DFT results

DFT-r2SCAN run on SrNiGa2Ge in I4mm finished: volume = 19.0 Å³/atom
DFT-r2SCAN run on ScZr₂As₃ in P4/nmm finished: volume = 20.4 Å³/atom
DFT-r2SCAN run on Hf₄Sn₂N₃ in P3̄m1 finished: volume = 15.3 Å³/atom
r2SCAN+rVV10 run on Li₂H₃IO₆ in P6₃ finished: density = 3.69 g/cm³, energy above competing phases = 9 meV/atom, cohesive energy = 3.56 eV/atom